{"compound": "BaAu3Ga2", "space_group": "P6/mmm", "system": "neutral Au vacancy, 36-atom cell", "method": "DFT (PBEsol)", "density of states within about 0.4 eV of the Fermi level [states/eV per atom]": 0.448}
{"compound": "Nb4Rh", "space_group": "R-3m, rhombohedral", "method": "PET-OMat-S (machine-learned potential)", "remark": "without LO-TO splitting", "top optical phonon [cm⁻¹]": 220}
{"compound": "Pb3Sn2Se5", "system": "(010) film, about 9 Å thick ({100} on the underlying cubic axes), with Zn for the outermost Sn", "method": "hybrid DFT (HSE06)", "ionization potential [eV]": 4.76}
{"compound": "ordered Ba0.5Sr1.5Cu", "space_group": "C2/m, monoclinic", "system": "(110) facet, 4.2 Å film", "method": "vdW-DF2", "work function [eV]": 2.86}
{"compound": "Ge11Si", "space_group": "P1, triclinic", "system": "neutral germanium-site vacancy (V(Ge)) (site 2 of 6), 36-atom cell, Ge-rich", "method": "hybrid DFT (HSE06)", "remark": "doubtful: it includes the strain energy of another functional's geometry", "defect formation energy [eV]": 3.62}
{"compound": "Cd4Hg3S5Se2", "space_group": "Cm, monoclinic", "system": "substitutional antimony impurity at the selenium site (Sb(Se)) (next to 3 Cd and 1 Hg), 1 in 6", "method": "r²SCAN+SOC", "remark": "doubtful: it includes the strain energy of another functional's geometry", "substitution energy [eV]": 2.21}
{"compound": "Ca4IrCu", "space_group": "C2/c", "system": "(001) surface, 5.3 Å film", "method": "optB88-vdW", "remark": "doubtful", "density of states within about 0.2 eV of the Fermi level [states/eV per atom]": 0.672}
{"compound": "Zr2PdAu3", "space_group": "P4mm, tetragonal", "method": "DFT (PBEsol)", "density of states within about 0.4 eV of the Fermi level [states/eV per atom]": 0.419}
{"compound": "Ta2AlO6", "space_group": "P4_2/mnm, tetragonal", "system": "(001) facet, 4.5 Å film", "method": "optB88-vdW", "remark": "doubtful: it includes the strain energy of another functional's geometry", "surface energy [J/m²]": 2.86}
{"compound": "La2Sc", "system": "slab model of the (110) surface, about 10 Å thick, with Ce for the outermost La", "method": "DFT (PBEsol)", "work function [eV]": 3.13}
{"compound": "Sr3ZrAl2O9", "space_group": "P-3m1", "system": "Sn substituting for Al, 1 in 4", "method": "TASK", "density of states within about 0.4 eV of the Fermi level [states/eV per atom]": 0.502}
{"compound": "Mn2FePtNi2", "space_group": "P4mm, tetragonal", "system": "(110) facet, 5.8 Å film", "method": "DFT (PBEsol)", "remark": "doubtful", "spin polarisation near the Fermi level [%]": -21.78}
{"compound": "double perovskite Sr2AlTaO6", "space_group": "Fm-3m", "system": "Te substituting for Ta, 1 in 4", "method": "DFT (PBEsol)", "net spin moment of the cell [μB]": 0.999, "largest spin moment on one atom [μB]": 0.233}
{"compound": "Fe4CoAl", "space_group": "P4/mmm", "method": "hybrid DFT (HSE06)", "theoretical band gap [eV]": 0.00}
{"compound": "Ta2Mo13", "space_group": "P-1, triclinic", "system": "neutral tantalum antisite on the molybdenum site (Ta(Mo)) (site 1 of 7), 30-atom cell", "method": "GAM", "density of states within about 0.4 eV of the Fermi level [states/eV per atom]": 0.506}
{"compound": "GdAlO3 perovskite", "space_group": "Pnma", "system": "Zn substituting for Al, 1 in 8", "method": "DFT (PBEsol)", "largest spin moment on one atom [μB]": 6.866}
{"compound": "BaSr2CaTe4", "space_group": "P2/m, monoclinic", "system": "substitutional chlorine impurity at the tellurium site (Cl(Te)) (next to 2 Ba, 1 Ca and 3 Sr), 1 in 16", "method": "r²SCAN+rVV10", "substitution energy [eV]": -0.27}
{"compound": "ZrSb", "space_group": "Cmcm", "method": "hybrid DFT (HSE06)", "theoretical band gap [eV]": 0.00}
{"compound": "ordered HfS0.75Se1.25", "space_group": "P3m1, trigonal", "system": "substitutional phosphorus impurity at the selenium site (P(Se)) (site 4 of 5), 1 in 20", "method": "rVV10", "substitution energy [eV]": 1.73}
{"compound": "tantalum disilicide", "space_group": "P3_212, trigonal", "system": "neutral silicon-site vacancy (V(Si)), 27-atom cell", "method": "DFT (r2SCAN)", "density of states within about 0.4 eV of the Fermi level [states/eV per atom]": 0.278}
{"compound": "InAl3As2Sb2", "space_group": "P3m1, trigonal", "system": "substitutional tin impurity at the arsenic site (Sn(As)) (next to 4 Al), 1 in 8", "method": "hybrid DFT (HSE06)", "theoretical widest gap near the Fermi level [eV]": 0.738, "theoretical gap between filled and empty levels [eV]": 0.000}
{"compound": "Sb2SeTe2", "space_group": "P-1, triclinic", "system": "substitutional iodine impurity at the selenium site (I(Se)) (6-fold site), 1 in 6", "method": "SG4", "remark": "doubtful: it includes the strain energy of another functional's geometry", "substitution energy [eV]": 0.65}
{"compound": "BaFeO6I", "space_group": "P312, trigonal", "method": "PET-OMat-S+D3(BJ) (machine-learned potential)", "remark": "not the ground state", "shear modulus (Hill average) [GPa]": 38.04, "Young's modulus (Hill average) [GPa]": 99.44, "elastic constant C11 [GPa]": 167.8, "elastic constant C12 [GPa]": 76.80, "elastic constant C13 [GPa]": 50.60, "elastic constant C33 [GPa]": 109.4}
{"compound": "Co3Sn7", "space_group": "Im-3m, cubic", "system": "substitutional cadmium impurity at the tin site (Cd(Sn)) (7-fold site), 1 in 28", "method": "PET-OMAD-S (machine-learned potential)", "substitution energy [eV]": 0.04}